When the (001) surface of PdAgO2 (P2/m) (8.4 Å film) is calculated with MACE-MPA-0+D3(BJ) (machine-learned potential), the surface energy is 0.97 J/m².
We ran r2SCAN on the (10-10) surface of CoTiGe (P6_3mc, no. 186) (6.9 Å film) and found that its surface energy is 2.51 J/m².
We ran HSE06 on the (010) surface of Zr6C5O (C2/m, no. 12) (4.9 Å film) (remark: doubtful: it includes the strain energy of another functional's geometry) and found that its surface energy is 4.12 J/m².
When the (001) surface of rock-salt AgCl (8.2 Å film) is calculated with PBEsol, the surface energy is 0.20 J/m².
When the (100) surface of CdBeSe2 (Pmn2_1, no. 31) (5.8 Å film) is calculated with r2SCAN+SOC (remark: doubtful: it includes the strain energy of another functional's geometry), the surface energy is 0.39 J/m².
We ran LDA on the (110) surface of zircon-type ScAsO4 (7.1 Å film) and found that its surface energy is 1.08 J/m².
We ran HSE12s on the (10-10) surface of YSc2Al6 (P6/mmm) (6.7 Å film) (remark: doubtful: it includes the strain energy of another functional's geometry) and found that its surface energy is 1.35 J/m².
We ran r2SCAN on the (100) surface of W5NbTa2 (I4/mmm, no. 139) (6.8 Å film) and found that its surface energy is 3.31 J/m².